Simulation summary

According to PET-OMat-S (machine-learned potential), Ca₂Co₃P [R3̄m] has a polycrystalline shear modulus in the Voigt-Reuss-Hill approximation of 27.07 GPa, a modulus of elasticity (Hill average) of 74.16 GPa, a second-order elastic constant C11 of 153.8 GPa, a second-order elastic constant C12 of 97.31 GPa, a second-order elastic constant C13 of 61.60 GPa and a second-order elastic constant C33 of 122.7 GPa.

According to EAM (force field), Co₂Cu₃Au₃ [P2/m] has a polycrystalline shear modulus in the Voigt-Reuss-Hill approximation of 35.80 GPa, a modulus of elasticity (Hill average) of 98.82 GPa, a ν_VRH of 0.380, a v_L (polycrystal) of 3.692 km s⁻¹, a v_t (polycrystal) of 1.623 km s⁻¹ and a Debye temperature from elastic constants of 227.8 K.

According to PET-OMat-S (machine-learned potential), Hf4Ru3Co [Pmmm] has a polycrystalline shear modulus in the Voigt-Reuss-Hill approximation of 82.04 GPa, a modulus of elasticity (Hill average) of 214.2 GPa, a ν_VRH of 0.306, a v_L (polycrystal) of 4.692 km s⁻¹, a v_t (polycrystal) of 2.482 km s⁻¹ and a Debye temperature from elastic constants of 322.7 K.

According to MACE-MPA-0 (machine-learned potential), Fe₇Ni [P2/m] has a polycrystalline shear modulus in the Voigt-Reuss-Hill approximation of 84.40 GPa, a modulus of elasticity (Hill average) of 221.0 GPa, a ν_VRH of 0.309, a v_L (polycrystal) of 6.226 km s⁻¹, a v_t (polycrystal) of 3.272 km s⁻¹ and a Debye temperature from elastic constants of 478.0 K.

According to PET-OMat-S (machine-learned potential), Cr₄AgZnS₈ [F4̄3m] has a polycrystalline shear modulus in the Voigt-Reuss-Hill approximation of 32.27 GPa, a modulus of elasticity (Hill average) of 85.59 GPa, a second-order elastic constant C11 of 117.7 GPa, a second-order elastic constant C12 of 64.19 GPa, a second-order elastic constant C44 of 36.57 GPa and a ν_VRH of 0.326.

At the MACE-MPA-0 (machine-learned potential) level, Fe₇Pd [Pmmm] shows a polycrystalline shear modulus in the Voigt-Reuss-Hill approximation of 81.01 GPa, a modulus of elasticity (Hill average) of 211.6 GPa, a ν_VRH of 0.306, a v_L (polycrystal) of 5.910 km s⁻¹, a v_t (polycrystal) of 3.125 km s⁻¹ and a Debye temperature from elastic constants of 448.8 K.

According to r²SCAN+D3(BJ), Se₂Br [C2/m] (on the lattice of Se2Cl) has a polycrystalline shear modulus in the Voigt-Reuss-Hill approximation of 15.31 GPa, a modulus of elasticity (Hill average) of 40.56 GPa and a ν_VRH of 0.324.

According to DFT (PBEsol), AgCuAlInSe₄ [I4̄] has a polycrystalline shear modulus in the Voigt-Reuss-Hill approximation of 19.95 GPa, a modulus of elasticity (Hill average) of 54.16 GPa, a second-order elastic constant C11 of 79.72 GPa, a second-order elastic constant C12 of 56.38 GPa, a second-order elastic constant C13 of 54.58 GPa and a second-order elastic constant C33 of 79.39 GPa.

According to PET-OMAD-S (machine-learned potential), Cs₂K₂Mg₄Sb₃As [I4mm] has a polycrystalline shear modulus in the Voigt-Reuss-Hill approximation of 12.53 GPa, a modulus of elasticity (Hill average) of 31.17 GPa, a second-order elastic constant C11 of 48.89 GPa, a second-order elastic constant C12 of 7.36 GPa, a second-order elastic constant C13 of 12.64 GPa and a second-order elastic constant C33 of 25.28 GPa.

According to DFT (PBEsol), CdSnF₆ [R3̄] has a polycrystalline shear modulus in the Voigt-Reuss-Hill approximation of 15.16 GPa, a modulus of elasticity (Hill average) of 33.46 GPa, a second-order elastic constant C11 of 28.26 GPa, a second-order elastic constant C12 of -5.50 GPa and a second-order elastic constant C13 of 15.98 GPa.

According to MACE-MPA-0 (machine-learned potential), SrCa₂Te₃ [C2/m] (C2/m order) has a polycrystalline shear modulus in the Voigt-Reuss-Hill approximation of 22.53 GPa, a modulus of elasticity (Hill average) of 55.23 GPa, a max. Γ phonon freq. (computed cell) of 187.8 cm⁻¹, a ΔE relative to the Immm configuration of -2.682 meV per atom, a ν_VRH of 0.226 and a v_L (polycrystal) of 3.795 km s⁻¹.

At the PET-OMat-S (machine-learned potential) level, CeScNi₂Bi₂ [P4̄m2] shows a polycrystalline shear modulus in the Voigt-Reuss-Hill approximation of 42.62 GPa, a modulus of elasticity (Hill average) of 108.6 GPa, a second-order elastic constant C11 of 138.7 GPa, a second-order elastic constant C12 of 62.96 GPa, a second-order elastic constant C13 of 39.02 GPa and a second-order elastic constant C33 of 159.9 GPa.